Simulation summary

MgHgCd2Se4 [I-42m] | r2SCAN+SOC (remark: The undoped crystal's own electrons and holes change the coefficient by 10 μV/K or more up to 10¹⁸ per cm³ at 900 K, and the second set's often at heavier doping and lower temperature too. Those values hang on the gap, and on giving electrons and holes the same relaxation time. r2SCAN usually makes a gap too narrow. HSE06 gives these bands a gap of 1.50 eV) | Seebeck coefficient at zero doping and T = 600 K: -670 μV K⁻¹ | Seebeck coefficient at zero doping and T = 900 K: -438 μV K⁻¹
OsSbTe [P21/c] | r2SCAN+SOC (remark: The undoped crystal's own electrons and holes change the coefficient by 10 μV/K or more up to 10¹⁹ per cm³ at 900 K, and the second set's often at heavier doping and lower temperature too. Those values hang on the gap, and on giving electrons and holes the same relaxation time. r2SCAN usually makes a gap too narrow. HSE06 gives these bands a gap of 1.34 eV) | Seebeck coefficient along the most conductive principal axis at 600 K without doping: -8 μV K⁻¹ | Seebeck coefficient along the most conductive principal axis at 900 K without doping: -50 μV K⁻¹ | intrinsic thermopower along the second most conductive direction at 600 K: 231 μV K⁻¹ | intrinsic thermopower along the second most conductive direction at 900 K: 176 μV K⁻¹ | S (undoped, third-best conducting axis, 600 K): 3 μV K⁻¹ | S (undoped, third-best conducting axis, 900 K): 42 μV K⁻¹
La2OTe2 [Ibam] | r2SCAN+SOC (remark: The undoped crystal's own electrons and holes change the coefficient by 10 μV/K or more up to 10¹⁸ per cm³ at 600 K and up to 10¹⁹ at 900 K, and the second set's often at heavier doping and lower temperature too. Those values, of which some even have their sign reversed, hang on the gap, and on giving electrons and holes the same relaxation time. r2SCAN usually makes a gap too narrow. HSE06 gives these bands a gap of 0.59 eV) | Seebeck coefficient at zero doping and T = 300 K: -37 μV K⁻¹ | Seebeck coefficient at zero doping and T = 600 K: -49 μV K⁻¹ | Seebeck coefficient at zero doping and T = 900 K: -56 μV K⁻¹
In3AsTeSe2 [Cm] | r2SCAN+SOC (remark: The undoped crystal's own electrons and holes change the coefficient by 10 μV/K or more up to 10¹⁹ per cm³ at 900 K, and the second set's often at heavier doping and lower temperature too. Those values hang on the gap, and on giving electrons and holes the same relaxation time. r2SCAN usually makes a gap too narrow. HSE06 gives these bands a gap of 1.10 eV) | Seebeck coefficient along the most conductive principal axis at 600 K without doping: -238 μV K⁻¹ | Seebeck coefficient along the most conductive principal axis at 900 K without doping: -164 μV K⁻¹ | intrinsic thermopower along the second most conductive direction at 600 K: -555 μV K⁻¹ | intrinsic thermopower along the second most conductive direction at 900 K: -393 μV K⁻¹ | S (undoped, third-best conducting axis, 600 K): -592 μV K⁻¹ | S (undoped, third-best conducting axis, 900 K): -408 μV K⁻¹
Zr3Pd4As4 [Pm] | r2SCAN+SOC (remark: The undoped crystal's own electrons and holes change the coefficient by 10 μV/K or more up to 10²⁰ per cm³ at 300 K, up to 10²¹ at 600 K and up to 10²¹ at 900 K, and the second set's often at heavier doping and lower temperature too. Those values, of which some even have their sign reversed, hang on the overlap, and on giving electrons and holes the same relaxation time. r2SCAN can close a real gap. HSE06 gives these bands no gap) | S (undoped, third-best conducting axis, 300 K): -7 μV K⁻¹ | S (undoped, third-best conducting axis, 600 K): -7 μV K⁻¹ | S (undoped, third-best conducting axis, 900 K): -14 μV K⁻¹
Ag2SiSe3 [Cmc21] | r2SCAN+SOC (remark: The undoped crystal's own electrons and holes change the coefficient by 10 μV/K or more up to 10¹⁸ per cm³ at 900 K, and the second set's often at heavier doping and lower temperature too. Those values hang on the gap, and on giving electrons and holes the same relaxation time. r2SCAN usually makes a gap too narrow. HSE06 gives these bands a gap of 1.47 eV) | Seebeck coefficient at zero doping and T = 600 K: -524 μV K⁻¹ | Seebeck coefficient at zero doping and T = 900 K: -354 μV K⁻¹
CaCdSn [P-62m] | HSE06+SOC | Seebeck coefficient S_a of the undoped material at 300 K: -100 μV K⁻¹ | Seebeck coefficient S_a of the undoped material at 600 K: -114 μV K⁻¹ | Seebeck coefficient S_a of the undoped material at 900 K: -108 μV K⁻¹ | undoped thermopower at 300 K with ∇T along c: -25 μV K⁻¹ | undoped thermopower at 600 K with ∇T along c: -34 μV K⁻¹ | undoped thermopower at 900 K with ∇T along c: -40 μV K⁻¹
2H-barium nickelate | r2SCAN+U+SOC | Seebeck coefficient S_a of the undoped material at 900 K: 475 μV K⁻¹ | undoped thermopower at 900 K with ∇T along c: -603 μV K⁻¹
MgSnSb2 [I-42d] | HSE06+SOC | Seebeck coefficient at zero doping and T = 600 K: -355 μV K⁻¹ | Seebeck coefficient at zero doping and T = 900 K: -182 μV K⁻¹
Ag2PdF6 [P42/mnm] | r2SCAN+SOC (remark: The undoped crystal's own electrons and holes change the coefficient by 10 μV/K or more up to 10¹⁸ per cm³ at 600 K and up to 10²⁰ at 900 K, and the second set's often at heavier doping and lower temperature too. Those values, of which some even have their sign reversed, hang on the gap, and on giving electrons and holes the same relaxation time. r2SCAN usually makes a gap too narrow. HSE06 gives these bands a gap of 1.92 eV; The holes are so heavy that they may hop rather than move in bands, which the calculation assumes) | Seebeck coefficient at zero doping and T = 600 K: -651 μV K⁻¹ | Seebeck coefficient at zero doping and T = 900 K: -449 μV K⁻¹
Ba5Bi2O2 [P4/mmm] | HSE06+SOC | Seebeck coefficient at zero doping and T = 300 K: 22 μV K⁻¹ | Seebeck coefficient at zero doping and T = 600 K: 12 μV K⁻¹ | Seebeck coefficient at zero doping and T = 900 K: 14 μV K⁻¹
CaTi2SnO6 [Amm2] | r2SCAN+SOC | Seebeck coefficient at zero doping and T = 900 K: 144 μV K⁻¹
Ca3Ga2P4 [C2/c] | r2SCAN+SOC | Seebeck coefficient along the most conductive principal axis at 900 K without doping: 540 μV K⁻¹ | intrinsic thermopower along the second most conductive direction at 900 K: 86 μV K⁻¹ | S (undoped, third-best conducting axis, 900 K): 280 μV K⁻¹
BeCdSn2As4 [I-4] | HSE06+SOC | Seebeck coefficient at zero doping and T = 600 K: -396 μV K⁻¹ | Seebeck coefficient at zero doping and T = 900 K: -234 μV K⁻¹
RhAsSe [P213] | HSE06+SOC | Seebeck coefficient at zero doping and T = 900 K: 419 μV K⁻¹
BaAu2SiSe3S [P1] | r2SCAN+SOC (remark: The undoped crystal's own electrons and holes change the coefficient by 10 μV/K or more up to 10¹⁸ per cm³ at 900 K, and the second set's often at heavier doping and lower temperature too. Those values hang on the gap, and on giving electrons and holes the same relaxation time. r2SCAN usually makes a gap too narrow. HSE06 gives these bands a gap of 1.41 eV) | Seebeck coefficient along the most conductive principal axis at 600 K without doping: 49 μV K⁻¹ | Seebeck coefficient along the most conductive principal axis at 900 K without doping: 35 μV K⁻¹ | intrinsic thermopower along the second most conductive direction at 600 K: -676 μV K⁻¹ | intrinsic thermopower along the second most conductive direction at 900 K: -466 μV K⁻¹ | S (undoped, third-best conducting axis, 600 K): -46 μV K⁻¹ | S (undoped, third-best conducting axis, 900 K): -59 μV K⁻¹